DFT results

Q: What does MACE-MPA-0 (machine-learned potential) give for CaO$_{8}$SrY$_{4}$ [F$\bar{4}$3m, #216]?
A: The volume is 16.7 Å³ per atom.